DFT-LDA predicts that Ge5SiN8 [R-3m] has a calculated band gap of 1.96 eV.
GGA-PBE predicts that KLaTi2O6 [Pmm2] has a calculated band gap of 2.18 eV.
revPBE+SOC gives NbMo$_{3}$N$_{4}$ [C2/m, No. 12] a calculated band gap of 0.00 eV.
PBE+D3(BJ) gives lanthanum pentaphosphide [P2$_{1}$/m, No. 11] (-1.5% isotropic strain within the (001) plane) (remark: doubtful: this method may have relaxed the cell to another structure than the given one) a calculated band gap of 0.00 eV.